Calculated properties

formula	space group	system	theory	remark	result
aluminium nitride	-	Zn-for-Al substitution neighboring interstitial H, spin state with total moment 1 μB for defect charge -1 and 0 μB for defect charge -2	HISS	one charge is never the lowest (negative U); the pair isn't bound at some charges; such values missed their lab check	vertical emission energy for radiative electron capture at charge state -1 1.63 eV; vertical electron photoionization energy of the defect in charge state -2 4.75 eV; E$_{em}$ for hole capture at q = -2 (vertical, if radiative) 1.87 eV; vertical photoionization energy for hole emission from charge state -1 4.99 eV
monoclinic zirconium(IV) oxide	P2$_1$/c, no. 14	Sb-for-Zr substitution, spin state with total moment 0 μB for defect charge +1 and 1 μB for defect charge 0	HSE	one charge is never the lowest (negative U); the host also self-traps holes; such energies were too low in their lab check	E$_{em}$ for hole capture at q = 0 (vertical, if radiative) 2.08 eV; vertical photoionization energy for hole emission from charge state +1 4.96 eV
β-trisilicon tetranitride	-	B-for-Si substitution neighboring a C-for-N substitution, N site, CN = 3 (Si), d$_{avg}$ = 1.73 Å, M = 0 μB (q = +2), 1 μB (q = +1)	r²SCAN	a lower electronic state was found; one charge would lose its carrier to a band; such energies were too low in their lab check	vertical emission energy for radiative electron capture at charge state +2 3.55 eV; vertical photoionization energy for hole emission from charge state +2 1.44 eV
quartz (silicon(IV) oxide)	P3$_2$21, no. 154	interstitial F, overall spin moment 0 μB when the defect charge is +1, 1 μB when it is 0, metastable arrangement when it is 0	DD-r2SCAN	the same atoms are lower as another defect; a lower electronic state was found; such values missed their lab check	vertical emission energy for radiative electron capture at charge state +1 2.79 eV; vertical photoionization energy for hole emission from charge state +1 7.79 eV
rutile (titanium(IV) oxide)	-	Cu-for-Ti substitution, spin state with total moment 2 μB for defect charge -1 and 1 μB for defect charge -2	r²SCAN	depends on the cell's size; such energies were too low in their lab check	vertical emission energy for radiative electron capture at charge state -1 0.92 eV; vertical electron photoionization energy of the defect in charge state -2 2.18 eV
monoclinic HfO2	P21/c	La on Hf's site next to Zr on Hf's site, net spin 3 μB at charge +2 and 2 μB at charge +1	HISS	such values missed their lab check	vertical emission energy for radiative electron capture at charge state +2 4.34 eV
HfSiO4	I41/amd	Sn on Hf's site, net spin 1 μB at charge +1 and 0 μB at charge 0	DD-r2SCAN	such values missed their lab check	vertical emission energy for radiative electron capture at charge state +1 6.14 eV; vertical photoionization energy for hole emission from charge state +1 2.44 eV
zinc monoselenide	-	Pb-for-Zn substitution, spin state with total moment 1 μB for defect charge +1 and 0 μB for defect charge 0	r²SCAN	such energies were too low in their lab check	vertical emission energy for radiative electron capture at charge state +1 1.02 eV; vertical electron photoionization energy of the defect in charge state 0 1.57 eV; E$_{em}$ for hole capture at q = 0 (vertical, if radiative) 0.31 eV; vertical photoionization energy for hole emission from charge state +1 0.85 eV
β-Ga2O3	C2/m	Bi on Ga's site, on the Ga site with 6 O neighbours at a mean 2.00 Å, net spin 0 μB at charge +2 and 1 μB at charge +1	r²SCAN	the host also self-traps holes; such energies were too low in their lab check	E$_{em}$ for hole capture at q = +1 (vertical, if radiative) 0.08 eV; vertical photoionization energy for hole emission from charge state +2 2.21 eV
sapphire (aluminum(III) oxide)	-	Re-for-Al substitution, spin state with total moment 3 μB for defect charge +1 and 2 μB for defect charge 0	HISS	such values missed their lab check	vertical emission energy for radiative electron capture at charge state +1 2.99 eV; vertical electron photoionization energy of the defect in charge state 0 5.25 eV; E$_{em}$ for hole capture at q = 0 (vertical, if radiative) 4.19 eV; vertical photoionization energy for hole emission from charge state +1 6.46 eV
HfZrO4	Pc	Si on Hf's site next to a vacancy of O, on the O site with 2 Hf + 2 Zr neighbours at a mean 2.19 Å, net spin 1 μB at charge +1 and 0 μB at charge 0, in a metastable form at charge 0	DD-r2SCAN	one charge is never the lowest (negative U); such values missed their lab check	vertical emission energy for radiative electron capture at charge state +1 0.84 eV; vertical electron photoionization energy of the defect in charge state 0 2.63 eV
C	Fd-3m	S on C's site next to interstitial H, net spin 1 μB at charge 0 and 0 μB at charge -1	r²SCAN	one charge would lose its carrier to a band; such energies were too low in their lab check	E$_{em}$ for hole capture at q = -1 (vertical, if radiative) 4.34 eV
elemental silicon	-	substitutional Se neighboring substitutional Te, spin state with total moment 0 μB for defect charge +2 and 1 μB for defect charge +1	DD-r2SCAN	such values missed their lab check	vertical emission energy for radiative electron capture at charge state +2 0.42 eV; vertical electron photoionization energy of the defect in charge state +1 0.49 eV; E$_{em}$ for hole capture at q = +1 (vertical, if radiative) 0.66 eV; vertical photoionization energy for hole emission from charge state +2 0.73 eV
zinc-blende InP	F-43m	In on P's site, net spin 0 μB at charge +4 and 1 μB at charge +3	HSE	one charge is never the lowest (negative U); such energies were too low in their lab check	vertical emission energy for radiative electron capture at charge state +4 0.53 eV; vertical photoionization energy for hole emission from charge state +4 0.82 eV
hexagonal lanthanum sesquioxide	P$\bar{3}$m1, no. 164	Si-for-La substitution, overall spin moment 1 μB when the defect charge is 0, 0 μB when it is -1, metastable arrangement when it is 0	r²SCAN	one charge is never the lowest (negative U); such energies were too low in their lab check	vertical emission energy for radiative electron capture at charge state 0 0.07 eV; vertical electron photoionization energy of the defect in charge state -1 2.55 eV
diamond-cubic Ge	Fd-3m	B on Ge's site next to N on Ge's site, net spin 0 μB at charge 0 and 1 μB at charge -1	HISS	the pair isn't bound at some charges; such values missed their lab check	vertical emission energy for radiative electron capture at charge state 0 0.20 eV; vertical electron photoionization energy of the defect in charge state -1 0.39 eV; E$_{em}$ for hole capture at q = -1 (vertical, if radiative) 0.67 eV; vertical photoionization energy for hole emission from charge state 0 0.86 eV
gallium mononitride	-	interstitial H neighboring the N self-interstitial, spin state with total moment 0 μB for defect charge +2 and 1 μB for defect charge +1	HSE	the pair isn't bound at some charges; such energies were too low in their lab check	vertical emission energy for radiative electron capture at charge state +2 2.05 eV; vertical photoionization energy for hole emission from charge state +2 1.17 eV
zinc-blende SiGe	F-43m	vacancy of Si next to interstitial O, an ordered alloy, net spin 0 μB at charge 0 and 1 μB at charge -1	HSE	the same atoms are lower as another defect; such energies were too low in their lab check	vertical emission energy for radiative electron capture at charge state 0 0.44 eV; vertical electron photoionization energy of the defect in charge state -1 0.70 eV; E$_{em}$ for hole capture at q = -1 (vertical, if radiative) 0.39 eV; vertical photoionization energy for hole emission from charge state 0 0.65 eV
3C-carborundum	F$\bar{4}$3m, no. 216	Si self-interstitial, spin state with total moment 1 μB for defect charge +3 and 2 μB for defect charge +2	r²SCAN	the spin is unsure; depends on the cell's size; such energies were too low in their lab check	vertical emission energy for radiative electron capture at charge state +3 0.34 eV; vertical electron photoionization energy of the defect in charge state +2 0.59 eV; E$_{em}$ for hole capture at q = +2 (vertical, if radiative) 1.13 eV; vertical photoionization energy for hole emission from charge state +3 1.38 eV
gallium monoarsenide	-	Se-for-As substitution neighboring the As vacancy, spin state with total moment 0 μB for defect charge +2 and 1 μB for defect charge +1	HISS	one charge is never the lowest (negative U); the pair isn't bound at some charges; such values missed their lab check	vertical emission energy for radiative electron capture at charge state +2 0.29 eV; vertical electron photoionization energy of the defect in charge state +1 1.44 eV; E$_{em}$ for hole capture at q = +1 (vertical, if radiative) 0.28 eV; vertical photoionization energy for hole emission from charge state +2 1.43 eV
alpha-quartz germanium(IV) oxide	-	N-for-O substitution, overall spin moment 1 μB when the defect charge is +2, 2 μB when it is +1, metastable arrangement when it is +1	r²SCAN	it has rearranged away from the named sites; the same atoms are lower as another defect; a lower electronic state was found; such energies were too low in their lab check	vertical emission energy for radiative electron capture at charge state +2 0.75 eV; vertical electron photoionization energy of the defect in charge state +1 4.09 eV; E$_{em}$ for hole capture at q = +1 (vertical, if radiative) 0.13 eV; vertical photoionization energy for hole emission from charge state +2 3.47 eV
wurtzite ZnO	P63mc	Mg on Zn's site next to a vacancy of O, net spin 1 μB at charge +1 and 0 μB at charge 0	HISS	one charge is never the lowest (negative U); the pair isn't bound at some charges; such values missed their lab check	vertical emission energy for radiative electron capture at charge state +1 0.10 eV; vertical electron photoionization energy of the defect in charge state 0 2.60 eV; E$_{em}$ for hole capture at q = 0 (vertical, if radiative) 0.86 eV; vertical photoionization energy for hole emission from charge state +1 3.36 eV
tetragonal SrTiO3	I4/mcm	Re on Ti's site, net spin 0 μB at charge +3 and 1 μB at charge +2	HISS	depends on the cell's size; may include a distortion of the host itself; such values missed their lab check	vertical emission energy for radiative electron capture at charge state +3 0.74 eV; vertical electron photoionization energy of the defect in charge state +2 2.85 eV; E$_{em}$ for hole capture at q = +2 (vertical, if radiative) 1.21 eV; vertical photoionization energy for hole emission from charge state +3 3.31 eV
bixbyite yttrium sesquioxide	-	Sb-for-Y substitution, 6-fold O-coordinated Y site, mean distance 2.28 Å, total magnetic moment 0 μB for q = 0 and 1 μB for q = -1, metastable configuration for q = -1	DD-r2SCAN	one charge is never the lowest (negative U); the host also self-traps holes; such values missed their lab check	E$_{em}$ for hole capture at q = -1 (vertical, if radiative) 3.52 eV